[DD-r²SCAN] wurtzite aluminum nitride (P6_3mc), N_i-Y_Al complex, most stable geometry for each charge state (remark: not checked against measurements): lowest principal elastic dipole moment at charge -1 and E_F = E_v (positive sign: defect expands the lattice) = 12.5 eV, middle eigenvalue of the elastic dipole tensor, charge state -1, E_F at the valence band maximum (positive for lattice expansion) = 41.4 eV, highest principal component of the elastic dipole tensor, P_max (charge state -1, Fermi level at the valence band maximum, positive for expansion of the host) = 41.7 eV
[DFT (r2SCAN)] 4H-silicon carbide, F_C-Al_Si complex, most stable geometry for each charge state (remark: not checked against measurements): lowest principal elastic dipole moment at charge +2 and E_F = E_v (positive sign: defect expands the lattice) = 4.6 eV, middle eigenvalue of the elastic dipole tensor, charge state +2, E_F at the valence band maximum (positive for lattice expansion) = 9.7 eV, highest principal component of the elastic dipole tensor, P_max (charge state +2, Fermi level at the valence band maximum, positive for expansion of the host) = 14.1 eV
[DD-r²SCAN] monoclinic hafnium oxide (P2_1/c), Sc_Hf-F_O complex, most stable geometry for each charge state (remark: the supercell may bias an open shell's anisotropy; not checked against measurements): lowest principal elastic dipole moment at charge -1 and E_F = E_v (positive sign: defect expands the lattice) = -1.4 eV, middle eigenvalue of the elastic dipole tensor, charge state -1, E_F at the valence band maximum (positive for lattice expansion) = 1.1 eV, highest principal component of the elastic dipole tensor, P_max (charge state -1, Fermi level at the valence band maximum, positive for expansion of the host) = 8.6 eV
[HSEsol] HfSiO4 (I41/amd), F on O's site next to La on Hf's site, in its lowest form at each charge (remark: the supercell may bias an open shell's anisotropy; not checked against measurements): lowest principal elastic dipole moment at charge +1 and E_F = E_v (positive sign: defect expands the lattice) = 22.1 eV, middle eigenvalue of the elastic dipole tensor, charge state +1, E_F at the valence band maximum (positive for lattice expansion) = 27.7 eV, highest principal component of the elastic dipole tensor, P_max (charge state +1, Fermi level at the valence band maximum, positive for expansion of the host) = 33.5 eV
[DFT (r2SCAN)] wurtzite zinc oxide, Cd_Zn center, most stable geometry for each charge state (remark: not checked against measurements): minimum principal component of the elastic dipole tensor for q = 0 (positive = expansive) = 6.7 eV, second-largest principal component of the elastic dipole tensor for charge state 0 (positive if the defect expands the lattice) = 7.2 eV, P_1 in the 0 charge state (elastic dipole principal values ordered P_1 ≥ P_2 ≥ P_3, positive for dilatation of the crystal) = 7.2 eV
[hybrid DFT (HSE06)] zinc-blende gallium arsenide (F-43m), N_As-Mg_Ga complex, most stable geometry for each charge state: lowest principal elastic dipole moment at charge -1 and E_F = E_v (positive sign: defect expands the lattice) = -12.0 eV, middle eigenvalue of the elastic dipole tensor, charge state -1, E_F at the valence band maximum (positive for lattice expansion) = -12.0 eV, highest principal component of the elastic dipole tensor, P_max (charge state -1, Fermi level at the valence band maximum, positive for expansion of the host) = -9.0 eV
[DD-r²SCAN] alpha-alumina, Si_Al-C_O complex, most stable geometry for each charge state (remark: the supercell may bias an open shell's anisotropy; not checked against measurements): minimum principal component of the elastic dipole tensor for q = 0 (positive = expansive) = -0.1 eV, second-largest principal component of the elastic dipole tensor for charge state 0 (positive if the defect expands the lattice) = 5.7 eV, P_1 in the 0 charge state (elastic dipole principal values ordered P_1 ≥ P_2 ≥ P_3, positive for dilatation of the crystal) = 8.6 eV
[DD-r²SCAN] silicon-I, V_Si-Te_Si complex, most stable geometry for each charge state (remark: the spin is unsure): minimum principal component of the elastic dipole tensor for q = 0 (positive = expansive) = -3.8 eV, second-largest principal component of the elastic dipole tensor for charge state 0 (positive if the defect expands the lattice) = -3.8 eV, P_1 in the 0 charge state (elastic dipole principal values ordered P_1 ≥ P_2 ≥ P_3, positive for dilatation of the crystal) = 2.2 eV
[DFT (r2SCAN)] quartz-type germanium dioxide, P_Ge-Al_Ge complex, most stable geometry for each charge state (remark: not checked against measurements): minimum principal component of the elastic dipole tensor for q = 0 (positive = expansive) = -2.9 eV, second-largest principal component of the elastic dipole tensor for charge state 0 (positive if the defect expands the lattice) = -1.9 eV, P_1 in the 0 charge state (elastic dipole principal values ordered P_1 ≥ P_2 ≥ P_3, positive for dilatation of the crystal) = 0.6 eV
[hybrid DFT (HSE06)] 3C-gallium phosphide, Rh_Ga center, most stable geometry for each charge state (remark: the spin is unsure; not checked against measurements): minimum principal component of the elastic dipole tensor for q = 0 (positive = expansive) = -8.5 eV, second-largest principal component of the elastic dipole tensor for charge state 0 (positive if the defect expands the lattice) = -7.9 eV, P_1 in the 0 charge state (elastic dipole principal values ordered P_1 ≥ P_2 ≥ P_3, positive for dilatation of the crystal) = 6.1 eV
[hybrid DFT (HSE06)] hexagonal lanthanum oxide, H_i-Hf_La complex, most stable geometry for each charge state (remark: not checked against measurements): lowest principal elastic dipole moment at charge +2 and E_F = E_v (positive sign: defect expands the lattice) = -3.3 eV, middle eigenvalue of the elastic dipole tensor, charge state +2, E_F at the valence band maximum (positive for lattice expansion) = 0.5 eV, highest principal component of the elastic dipole tensor, P_max (charge state +2, Fermi level at the valence band maximum, positive for expansion of the host) = 5.3 eV
[DD-r²SCAN] wurtzite gallium nitride (P6_3mc), Sn_Ga-Fe_Ga complex, most stable geometry for each charge state (remark: not checked against measurements): lowest principal elastic dipole moment at charge +1 and E_F = E_v (positive sign: defect expands the lattice) = 7.4 eV, middle eigenvalue of the elastic dipole tensor, charge state +1, E_F at the valence band maximum (positive for lattice expansion) = 11.4 eV, highest principal component of the elastic dipole tensor, P_max (charge state +1, Fermi level at the valence band maximum, positive for expansion of the host) = 11.5 eV